First-principles data

Q: What does RPBE-D3//r2SCAN+rVV10 give for Hf(NEtMe)4 adsorbed on Ge(100)-(2×1), with one Cl on each dimer atom (undissociated, 0.39 molecules/nm²) (remark: not checked against measurements; the gap nearly closes, so it's sensitive to the cell and method; at best metastable, as a reacted form is lower in r2SCAN+rVV10)?
A: The ΔE_ads (negative means binding) is -0.68 eV.

Q: What does rev-vdW-DF2//r2SCAN+rVV10 give for NO adsorbed on bare monoclinic HfO2(001) (coverage 0.95 per nm², intact) (remark: not checked against measurements; the surface is metastable, as it has a lower form; a bond of the surface opens)?
A: The ΔE_ads (negative means binding) is -0.95 eV.

Task: estimate the RPBE//rev-vdW-DF2 result for MoI4 adsorbed on Si-terminated tetragonal MoSi2(112) precovered with 8.1 Cl per nm² (1.24 nm² cell) (remark: the same calculation in rev-vdW-DF2 missed its lab check on clean surfaces; the surface itself rearranges; it may split as it lands; the layer has a lower arrangement that the search missed; may include a further rebuilding of the surface).
Answer: binding energy to the surface (negative if bound) 0.28 eV

Task: estimate the rev-vdW-DF2 result for CH3CH2OH adsorbed on Ru(0001) precovered with 0.6 cymene per nm² (1.59 nm² cell, cymene: p-cymene) (remark: this method missed its lab check on clean surfaces).
Answer: binding energy to the surface (negative if bound) -0.74 eV

Task: estimate the rev-vdW-DF2//r2SCAN+rVV10 result for Pt(MeCp)Me3 adsorbed on bare rutile TiO2(110) (coverage 0.87 per nm², intact) (remark: not checked against measurements; depends on the slab's thickness).
Answer: ΔE_ads (negative means binding) -0.94 eV

Task: estimate the r2SCAN+rVV10 result for SiMe3Cl adsorbed on fluorinated bixbyite Y2O3(111), with 9.3 F per nm² (undissociated, 0.52 molecules/nm²) (remark: not checked against measurements; one of several forms of this termination; at best metastable, as a reacted form is lower in r2SCAN+rVV10).
Answer: ΔE_ads (negative means binding) -0.62 eV

Task: estimate the optB88-vdW//rev-vdW-DF2 result for Al(N(CH3)2)F2 on the Al/Ru-terminated RuAl(110) surface (remark: the same calculation in rev-vdW-DF2 missed its lab check).
Answer: binding energy to the surface (negative if bound) -2.35 eV and formation energy with Al(s), CH4(g), NH3(g), HF(g) and H2(g) as reference species -3.68 eV

Q: What does r2SCAN+rVV10 give for atomic N adsorbed on bare zinc-blende ZnS(110) (coverage 0.82 per nm²) (remark: this method missed its lab check; a bond of the surface opens)?
A: The ΔE_ads (negative means binding) is -2.15 eV and the adsorption energy per half N2 molecule consumed, free N2 as reference is 2.64 eV.

Task: estimate the optB88-vdW//rev-vdW-DF2 result for Cu(acac)2 adsorbed on Al-terminated θ-CuAl2(001) precovered with 16.4 H per nm² (1.83 nm² cell, acac: acetylacetonate) (remark: the same calculation in rev-vdW-DF2 missed its lab check on clean surfaces; the surface itself rearranges; the layer rearranges into a higher form than its reference, and a lower one may exist; may include a further rebuilding of the surface).
Answer: binding energy to the surface (negative if bound) -4.46 eV

Q: What does rev-vdW-DF2 give for adsorbed CH3F on Hf/N-terminated HfN(100) (remark: this method missed its lab check)?
A: The binding energy to the surface (negative if bound) is -0.48 eV and the formation energy taking CH4(g), HF(g) and H2(g) as reference states is 0.64 eV.

Task: estimate the RPBE//rev-vdW-DF2 result for HCOOH on the (111) surface of iridium precovered with 3.9 CO species per nm² (surface cell area 1.03 nm²) (remark: the same calculation in rev-vdW-DF2 missed its lab check on clean surfaces).
Answer: binding energy to the surface (negative if bound) 0.22 eV and ΔΔE_ads vs. clean surface (positive = weaker binding) 0.27 eV

Task: estimate the optB88-vdW//rev-vdW-DF2 result for MoI4 on Si-precovered Mo(110) (10.7 Si/nm²) (surface cell area 1.12 nm²) (remark: the same calculation in rev-vdW-DF2 missed its lab check on clean surfaces; an adsorbed state may be short-lived).
Answer: binding energy to the surface (negative if bound) -2.95 eV

Task: estimate the r2SCAN+rVV10//rev-vdW-DF2 result for [CH3][N]1[SiH]2[N]([CH3])[C]12[CH3] adsorbed on Ni(111) (remark: the same calculation in rev-vdW-DF2 missed its lab check; some starts fell apart, so it may be short-lived).
Answer: binding energy to the surface (negative if bound) -3.90 eV and formation energy referenced to gas-phase CH4, NH3, SiH4 and H2 2.31 eV

Q: What does rev-vdW-DF2 give for SiH2I2 adsorbed on Si-terminated tetragonal WSi2(112) precovered with 8.0 Cl per nm² (1.24 nm² cell) (remark: this method missed its lab check on clean surfaces; the surface itself rearranges; the layer rearranges into a lower form than its reference; the layer has a lower arrangement that the search missed; may include a further rebuilding of the surface)?
A: The binding energy to the surface (negative if bound) is -0.44 eV and the ΔΔE_ads vs. clean surface (positive = weaker binding) is 0.19 eV.

Q: What does r2SCAN+rVV10 give for MoO2Cl2/(2×2)-O/Pt(111) with a quarter monolayer of fcc-site O (undissociated, 0.94 molecules/nm²) (remark: not checked against measurements; the program warned about an electronic state; a bond of the surface opens)?
A: The ΔE_ads (negative means binding) is -2.07 eV.

Task: estimate the RPBE//rev-vdW-DF2 result for AlCl adsorbed on Al/Co-terminated CoAl(110) precovered with 5.5 P per nm² (0.91 nm² cell) (remark: the same calculation in rev-vdW-DF2 missed its lab check on clean surfaces).
Answer: binding energy to the surface (negative if bound) -2.41 eV and ΔΔE_ads vs. clean surface (positive = weaker binding) 0.22 eV

Task: estimate the ωB97M-V//r2SCAN+rVV10 result for Hf(NMe2)4 adsorbed on bare diamond(100), with symmetric dimers (2×1) (undissociated, 0.99 molecules/nm²) (remark: the same calculation in r2SCAN+rVV10 missed its lab check; partly dissociated, with a bond stretched by over 18%; at best metastable, as a reacted form is lower in r2SCAN+rVV10).
Answer: ΔE_ads (negative means binding) -3.56 eV

Task: estimate the ωB97M-V//r2SCAN+rVV10 result for EtOH adsorbed on α-cristobalite SiO2(101) with 4.9 Cl per nm² (undissociated, 0.61 molecules/nm²) (remark: not checked against measurements).
Answer: ΔE_ads (negative means binding) -0.51 eV

Q: What does r2SCAN+rVV10//rev-vdW-DF2 give for adsorbed Si3H8 on Si-terminated NbSi2(10-12) carrying 6.5 pre-adsorbed Br per nm² (surface cell area 1.53 nm²) (remark: the same calculation in rev-vdW-DF2 missed its lab check on clean surfaces; the surface itself rearranges; an adsorbed state may be short-lived)?
A: The binding energy to the surface (negative if bound) is -0.43 eV.

Task: estimate the RPBE-D3//r2SCAN+rVV10 result for Zr(NMe2)4 adsorbed on Si(100)-(2×1), with one NH2 and one H on each dimer, and every NH2 on the same side of the row (undissociated, 0.85 molecules/nm²) (remark: not checked against measurements).
Answer: ΔE_ads (negative means binding) -0.92 eV

Q: What does optB88-vdW//rev-vdW-DF2 give for Si2H6 adsorbed on the CH3-precovered Si-terminated TaSi2(10-12) surface (7.9 CH3/nm²) (surface cell area 1.53 nm²) (remark: the same calculation in rev-vdW-DF2 missed its lab check on clean surfaces; the surface itself rearranges; an adsorbed state may be short-lived; it may split as it lands; the layer has a lower arrangement that the search missed)?
A: The binding energy to the surface (negative if bound) is -0.40 eV.

Q: What does r2SCAN+rVV10 give for acetic acid adsorbed on TiN(111), with a full layer of F in the places of the next N (undissociated, 1.08 molecules/nm²) (remark: not checked against measurements; an idealized termination)?
A: The ΔE_ads (negative means binding) is -0.34 eV.

Q: What does ωB97M-V//r2SCAN+rVV10 give for EtSH adsorbed on fluorinated bixbyite In2O3(111), with 10.1 F per nm² (undissociated, 0.56 molecules/nm²) (remark: not checked against measurements; one of several forms of this termination)?
A: The ΔE_ads (negative means binding) is -1.30 eV.

Task: estimate the RPBE//rev-vdW-DF2 result for (CH3)2NNH2* on Rh(111) with C5H5 preadsorbed at 1.9 nm⁻² (surface cell area 1.57 nm²) (remark: the same calculation in rev-vdW-DF2 missed its lab check on clean surfaces).
Answer: binding energy to the surface (negative if bound) 0.15 eV

Q: What does ωB97M-V//r2SCAN+rVV10 give for NMe3 adsorbed on bare monoclinic ZrO2(-111) (undissociated, 0.75 molecules/nm²)?
A: The ΔE_ads (negative means binding) is -1.55 eV.

Task: estimate the optB88-vdW//rev-vdW-DF2 result for Cl on Al3Ti(110), Al-terminated and precovered with 11.4 Cl adatoms/nm² (surface cell area 1.4 nm²) (remark: the same calculation in rev-vdW-DF2 missed its lab check on clean surfaces; the surface itself rearranges; the layer rearranges into a lower form than its reference; an adsorbed state may be short-lived; may include a further rebuilding of the surface).
Answer: binding energy to the surface (negative if bound) -2.98 eV and ΔΔE_ads vs. clean surface (positive = weaker binding) 0.71 eV

Q: What does RPBE-D3//r2SCAN+rVV10 give for Zr(NEtMe)4 adsorbed on bare hexagonal La2O3(0001) (undissociated, 0.83 molecules/nm²) (remark: not checked against measurements)?
A: The ΔE_ads (negative means binding) is -2.16 eV.

Task: estimate the RPBE-D3//r2SCAN+rVV10 result for N2H4 adsorbed on bare wurtzite ZnO(10-10) (coverage 0.75 per nm², intact).
Answer: ΔE_ads (negative means binding) -1.91 eV

Q: What does RPBE//rev-vdW-DF2 give for CH3 adsorbed on Al-terminated Al3Ta(110) precovered with 8.6 CH3O per nm² (1.4 nm² cell) (remark: the same calculation in rev-vdW-DF2 missed its lab check on clean surfaces; the surface itself rearranges; the layer rearranges into a higher form than its reference, and a lower one may exist; the layer has a lower arrangement that the search missed)?
A: The binding energy to the surface (negative if bound) is -0.96 eV and the ΔΔE_ads vs. clean surface (positive = weaker binding) is 0.84 eV.

Q: What does optB88-vdW//rev-vdW-DF2 give for Al(CH3)2Cl adsorbed on Al/Sc-terminated Al3Sc(111) precovered with 8.6 CH3 per nm² (1.16 nm² cell) (remark: the same calculation in rev-vdW-DF2 missed its lab check on clean surfaces)?
A: The binding energy to the surface (negative if bound) is -0.81 eV.

Task: estimate the RPBE-D3//r2SCAN+rVV10 result for HfCp(NMe2)3 adsorbed on bare GaN(10-10) (undissociated, 0.55 molecules/nm²) (remark: not checked against measurements; partly dissociated, with a bond stretched by over 18%; at best metastable, as a reacted form is lower in r2SCAN+rVV10).
Answer: ΔE_ads (negative means binding) -3.11 eV

Q: What does ωB97M-V//r2SCAN+rVV10 give for pyridine adsorbed on fluorinated α-Al2O3(1-102), with 8.2 terminal F and 8.2 bridging F per nm² (coverage 0.82 per nm², intact) (remark: not checked against measurements; the surface is metastable, as it has a lower form; a bond of the surface opens)?
A: The ΔE_ads (negative means binding) is -2.63 eV.